Simulation summary

An In-on-Hg substitution (In_Hg) in AgHg₂AlTe₄ (I4̄2m) (10% In substitution) was studied in r2SCAN, where its unit-cell parameter a equals 6.487 Å, its c lattice constant equals 12.67 Å, its average distance from the dopant site to its 4 nearest neighbors equals 2.869 Å and its relative change in volume per atom equals 0.889 %.

Mo substituting for Hf in CaHfCu4Al2 (P-6m2) (1 in 4) was studied in AM05 (remark: doubtful: it includes the strain energy of another functional's geometry), where its substitution energy E_sub equals 1.71 eV.

Within r2SCAN+rVV10, Hf8FeCoZn2 (I4/mmm) is found to have a ΔE_f of -0.18 eV atom⁻¹.

A two-dimensional (2D) nanosheet of PbClI (P3m1) (number of layers: 4) was studied in vdW-DF-cx (remark: doubtful), where its EA equals 3.55 eV.

Within PBEsol, Sn₂PbGe₂STe₄ (P1) is found to have a ΔE_f of -0.23 eV atom⁻¹.

Within LDA, Cs₄Cu₂SbBi (Amm2) is found to have a computed width of the largest electronic gap close to E_F of 0.796 eV and a computed HOMO-LUMO energy gap ΔE_HL of 0.796 eV.

A (110) slab of Fr₂NaInF₆ (Fm3̄m) (thickness t = 9.5 Å) was studied in HISS, where its EA equals 1.97 eV.

Within HSE06, a neutral vacancy on the Au sublattice (V_Au) in BaScAuS₃ (P2₁/m) (48-atom host supercell, chemical potentials taken from the elemental phases) (remark: doubtful: it includes the strain energy of another functional's geometry) is found to have a formation energy E_f of -0.16 eV.

Ti₂FeIr₂PdGa₂ (P4̄m2) was studied in vdW-DF-cx, where its DOS near E_F (about ±0.4 eV) equals 0.439 states/eV per atom.

A neutral Ga-on-In antisite defect (Ga_In) (next to 2 P and 2 Sb) in In₂Ga₃P₂Sb₃ (Cm) (30-atom host supercell, chemical potentials taken from the elemental phases) was studied in LDA (remark: doubtful: it includes the strain energy of another functional's geometry), where its formation energy E_f equals 0.04 eV.

A neutral Ti-on-W antisite in TiNbWAl (F-43m) (32-atom cell) was studied in HSE06, where its DOS near E_F (about ±0.4 eV) equals 0.421 states/eV per atom.

An Al-on-Zn substitution (Al_Zn) in MgCdZnSe₃ (Imm2) (sublattice concentration 1/5) was studied in N12, where its computed width of the largest electronic gap close to E_F equals 1.293 eV and its computed HOMO-LUMO energy gap ΔE_HL equals 0.000 eV.

Within HSE06, a neutral vacancy on the La sublattice (V_La) in La₂Pd₂Bi (P4/mbm) (30-atom host supercell, chemical potentials taken from the elemental phases) (remark: doubtful: it includes the strain energy of another functional's geometry) is found to have a formation energy E_f of 3.46 eV.

Ti substituting for Ta in Ta2Ir2Au (P4/mbm) (8.33% Ti) was studied in r2SCAN, where its unit-cell parameter a equals 7.579 Å, its c lattice constant equals 2.928 Å, its average distance from the dopant site to its 12 nearest neighbors equals 2.876 Å and its relative change in volume per atom equals -0.441 %.

Within r2SCAN+rVV10, TiAu₄ (C2/m) is found to have a DOS near E_F (about ±0.4 eV) of 0.666 states/eV per atom.

Within HSE06, Pb₂Si (Fm3̄m) is found to have a computed bandgap of 0.00 eV.

Within TM, a two-dimensional (2D) nanosheet of WMoS₃Se (remark: doubtful) is found to have a VBM depth below vacuum of 5.50 eV.

A neutral vacancy on the Se sublattice (V_Se) (site 4 of 6) in HfPt₃S₂Se₆ (Cm) (24-atom host supercell, chemical potentials taken from the elemental phases) was studied in LDA (remark: doubtful: it includes the strain energy of another functional's geometry), where its formation energy E_f equals 2.43 eV.

Within HISS, a two-dimensional (2D) nanosheet of CaSn₂O₃ (Pnma) (1 monolayer) is found to have an EA of 2.36 eV.

Within r2SCAN, a (100) slab of Ca₃Pd₂ (P4/mbm) (thickness t = 15.4 Å) is found to have an E_vac − E_F of 3.00 eV.

A (100) slab of YAlN₂ (Pna2₁) (thickness t = 11.9 Å) was studied in r2SCAN+D3(BJ) (remark: doubtful: it includes the strain energy of another functional's geometry), where its E_surf equals 1.72 J m-2.

A neutral vacancy on the Se sublattice (V_Se) (site 7 of 10) in Nb₃Se₅ (P1) (48-atom cell, Nb-rich growth conditions) was studied in MACE-MPA-0+D3(BJ) (machine-learned potential), where its formation energy E_f equals 1.62 eV.

Within PBEsol, BaIn (Cmcm) is found to have a volume per atom of 34.4 Å³ per atom.

Within r2SCAN, Pt₂SSe₂Te (Pm) is found to have a DOS near E_F (about ±0.4 eV) of 0.234 states/eV per atom.

Within r2SCAN, a (001) thin film of Ti₅Ru₆As (around 13 Å in thickness, indices relative to the ordered structure's axes) is found to have an E_vac − E_F of 4.66 eV.

Within HSE06+D3, a two-dimensional (2D) nanosheet of In₂S₂Se (R3̄m) (number of layers: 2) (remark: doubtful: the cells may differ in a second way, such as a distortion that only some of them made, so their differences needn't come from the stated change) is found to have a computed bandgap of 1.73 eV.

A (101̄0) thin film of AuCu₅ (t_film ≈ 12 Å, surface ∥ parent {11-20}_hex, Ag replacing the outermost Cu) was studied in HSE06, where its DOS near E_F (about ±0.2 eV) equals 0.182 states/eV per atom.

Within PBEsol, a neutral Y-on-Ca antisite (next to 10 Ca and 2 Y) in Ca8Y (I4/mmm) (27-atom cell, Ca-rich) is found to have a formation energy E_f of -0.13 eV.

A (100) slab of LaRhGa (P4/nmm) (thickness t = 4.3 Å) was studied in r2SCAN+D3(BJ)+SOC, where its DOS near E_F (about ±0.2 eV) equals 0.969 states/eV per atom.

Na₂ScO₆I (R3̄) was studied in HISS, where its computed bandgap equals 5.25 eV.

Within r2SCAN, a (010) slab of Fe₂Pd₇ (Fmmm) (thickness t = 11.3 Å) is found to have an avg. NN distance r_NN of 2.617 Å, a film thickness t from the outermost nuclear positions of 9.220 Å and a minimum distance between any two atoms of 2.594 Å.

A neutral Mn-on-Sn antisite in ZnMn2SnO6 (R3) (40-atom cell) was studied in SCAN0, where its computed HOMO-LUMO energy gap ΔE_HL equals 2.316 eV, its net spin magnetization integrated over the cell equals 35 μB and its max. atomic spin moment m_s equals 4.531 μB.